When the transition state of the gas-phase ligand exchange MoO2I2 + Al(C2H5)3 → MoO2(C2H5)I + Al(C2H5)2I (singlet path) is calculated with ωB97X-D3(BJ), the imaginary frequency ν‡ (absolute value) is 94 1/cm, the O–Al distance for the extra bond between the two reactants is 1.98 Å, the MBO of the extra O–Al bond between the two reactants is 0.39 and the sum of Hirshfeld atomic charges Σq over the fragment from reactant 1 is 0.20 e.
When the gas-phase reaction AlH3(py) → AlH3 + pyridine (py: pyridine) is calculated with a collision-limit estimate on ωB97M-V//PBE0-D3(BJ) (remark: not checked against measurements), the log10(k∞,max/s⁻¹) at 200 °C is 3.4, the log10(k∞,max/s⁻¹) at 300 °C is 5.8 and the log10(k∞,max/s⁻¹) at 400 °C is 7.4.
When Sc- and H-doped o-HfO$_2$ (Pca2₁), Sc on 6.25% of cation sites and H on 3.12% of anion sites (σ = 0, Hf$_{30}$Sc$_2$O$_{62}$H$_2$ SQS (one configuration), homogeneous P reversal through P4_2/nmc) is calculated with HSE06 on r²SCAN+rVV10 geometries (remark: not checked against measurements), the ΔE$_{sw}$ (switching barrier) is 74.6 meV per formula unit.
When Sn$_\text{i}$ diffusion in hexagonal VN [P$\bar{6}$m2] is calculated with r2SCAN meta-GGA, the Bader charge on Sn in the most stable configuration is 1.60 e, the Sn magnetic moment in the lowest-energy configuration is 0.01 μB, the ground-state relaxation volume is 27.2 Å³, the minimum Sn-N distance in the ground state is 2.14 Å and the minimum Sn-V distance in the ground state is 2.48 Å.
We ran r²SCAN+rVV10 on one Ar atom in amorphous-phase CaMgSi$_2$O$_6$ (at one cell's bottleneck, in a ring of 1 Ca, 2 Mg, 3 Si and 6 O atoms, centred 1.12 Å from the nearest atom of the undisturbed glass, closest contact Ar to O 2.60 Å, at the transition state) (remark: a learned potential made the glass; bonds of the glass change) and found that its highest harmonic vibrational wavenumber of the guest in the rigid glass is 240 1/cm and its ω$_{harm}$ of the guest (2nd highest mode, fixed host) is 190 1/cm.
We ran r²SCAN+rVV10//rev-vdW-DF2 on the reaction CH3C(C)C(C)CH3* → 2 CH3CC* on Ru/Si-terminated CsCl-type RuSi(110) precovered with 14.4 Si per nm² (0.97 nm² cell) (remark: the same calculation in rev-vdW-DF2 missed its lab check on clean surfaces' barriers; the surface itself rearranges; the barrier may be too low, as DFT didn't follow the whole path) and found that its E$_a$ of the reverse step, with the products adsorbed apart as the reference is 2.30 eV and its transition-state energy relative to that on the clean surface, both referenced to the gas phase is 1.39 eV.
When the complex of GaH$_2$F with SiH$_3$F formed when GaHF$_2$ and SiH$_4$ exchange ligands in the gas phase (spin singlet) is calculated with ωB97X-D3(BJ), the S − S(separated reactants) at 298 K and 1 bar is -129.7 J/(mol K) and the sum of Hirshfeld atomic charges Σq over the fragment from reactant 1 is -0.11 e.
When wurtzite ZnO with Na on 16.7% of the cation sites and Y on 16.7% of the cation sites (stress-free, one quasi-random Zn32Na8Y8O48 cell) is calculated with r²SCAN+rVV10, the mean net Bader charge of Zn is 1.26 e, the mean net Bader charge of Na is 0.85 e, the mean net Bader charge of Y is 2.16 e and the mean net Bader charge of O is -1.35 e.
We ran rev-vdW-DF2 on HCHO(ads) on Cl-precovered Mo(110) with an Cl areal density of 8.9 × 10^14 cm⁻² (slab cell with a surface area of 1.12 nm²) (remark: the layer rearranges into a higher form than its reference, and a lower one may exist) and found that its net Bader charge of the adsorbate is -0.81 e, its work function change upon adsorption, ΔΦ is -0.13 eV and its maximum harmonic vibrational wavenumber of the adsorbate is 3085 1/cm.
We ran optB88-vdW//rev-vdW-DF2 on the reaction Al(CH3CH(CH2)CH3)2(CH2CHCH2)* → Al(CH3CH(CH2)CH3)(CH2CHCH2)* + CH3CH(CH2)CH3* on Al-terminated Ni2Al3(10-11) (remark: the same calculation in rev-vdW-DF2 missed its lab check; the barrier may be too low, as DFT didn't follow the whole path) and found that its barrier height from the adsorbed reactant to the transition state is 0.36 eV and its E$_{TS}$ relative to the gas-phase reactant is -2.17 eV.
We ran HSE06 on r²SCAN geometries on the nearest metal to an H on metal at an O vacancy holding one H (charge -1; with two electrons trapped on metals) in amorphous indium-gallium oxide (1:2 In:Ga) (remark: such values missed their lab check; a learned potential made the glass; some sites may ionize in a larger cell; some sites aren't minima in HSE06; some sites include a lasting rearrangement of the glass; most sites are probably less stable than at charge +1) and found that its average magnitude of C_Q(⁷¹Ga) over 21 such Ga sites is 25.7 MHz, its smallest magnitude of the ⁷¹Ga quadrupole coupling constant C_Q over 21 sites where the metal is Ga is 8.6 MHz, its largest magnitude of the ⁷¹Ga quadrupole coupling constant C_Q over 21 sites where the metal is Ga is 40.1 MHz, its 1σ spread in the absolute ⁷¹Ga quadrupole coupling constant C_Q across 21 sites where the atom is Ga is 8.5 MHz, its mean magnitude of the ⁷¹Ga quadrupole coupling constant C_Q over the 12 sites bonded to 3 O and 1 H is 25.3 MHz and its mean magnitude of the ⁷¹Ga quadrupole coupling constant C_Q over the 9 sites bonded to 4 O and 1 H is 26.4 MHz.
We ran HSE06 hybrid DFT on Ti on Mg's site in MgO [Fm-3m] (charge 0, spin 1, about C2h symmetry, nucleus: Ti with 6 O at 2.14 to 2.19 Å, part of the defect and with the most spin) (remark: transition-metal guests' couplings missed their lab check; much of the isotropic part may be the PAW potential's error; the orbital term is left out, and may be large) and found that its principal value of A(⁴⁷Ti) with the smallest magnitude is 25.6 MHz, its principal value of A(⁴⁷Ti) with the second-largest magnitude is 44.9 MHz, its ⁴⁷Ti principal hyperfine coupling constant (largest in magnitude) is 47.7 MHz and its core correction A$_{1c}$ to the isotropic ⁴⁷Ti HFCC is 50.8 MHz.
We ran r²SCAN+rVV10 on one Cd atom on a free-standing h-BN sheet, one layer thick, with a 21.8° grain boundary built from 5-7 dislocation cores with N-N bonds (saddle-point geometry for through-sheet diffusion) and found that its ΔE$_{def}$(sheet) is 8.51 eV.
When Cd$_\text{Os}$ in cubic OsAl [Pm$\bar{3}$m] (Δμ$_i$ ≤ 0 and vacancy E$_f$ ≥ 0 as the only bounds on the rich limits, no limits from other compounds) is calculated with optB86b-vdW on r²SCAN geometries (remark: not checked against measurements), the heat of solution of bulk cadmium at the Os-rich limit is 1.05 eV and the heat of solution of bulk cadmium at the Al-rich limit is 0.31 eV.
When SiH$_2$I$_2$* → SiH$_2$I* + I* on F-precovered, Si-terminated NbSi$_2$(10$\bar{1}$2) (16.3 F/nm²) (slab cell with a surface area of 1.53 nm²) is calculated with r²SCAN+rVV10//rev-vdW-DF2 (remark: the same calculation in rev-vdW-DF2 missed its lab check on clean surfaces' barriers; the layer has a lower arrangement that the search missed; the surface itself rearranges; the layer rearranges into a higher form than its reference, and a lower one may exist; may include a further rebuilding of the surface; only an estimate, as no saddle converged), the E$_{TS}$ relative to the gas-phase reactant is 1.99 eV.
We ran HSE06 ΔSCF on r²SCAN+rVV10 geometries on an N atom (bonded to N and O) of intact adsorbed N2O on bare GaN(10-10) (coverage 1.01 per nm²) (remark: its lab check passed, but had no case like this; less sure, as electrons probably drifted into a level that the hole pulls down) and found that its BE(N 1s) relative to E$_{vac}$ of the surface prior to adsorption (single-line experimental calibration) is 405.60 eV and its N 1s core-level shift with respect to the substrate line is 3.81 eV.